Hf₃Zr₄CN₆ (space group P1, No. 1), neutral nitrogen monovacancy (site 1 of 6), 28-atom simulation cell; r²SCAN; D(E) averaged from about 0.4 eV below to about 0.4 eV above EF 0.304 states/eV per atom